{"compound": "Hf₂ZrVN₄", "space_group": "Pmm2", "system": "in the Hf₂ZrTaN₄ lattice", "method": "DFT-HSE06", "density of states within about 0.2 eV of the Fermi level [states/eV per atom]": 0.363}
{"compound": "LiSr₂CuO₄", "space_group": "P4/mmm", "method": "PET-OMat-S+D3(BJ) (machine-learned potential)", "remark": "without LO-TO splitting", "highest zone-center phonon frequency [cm-1]": 576}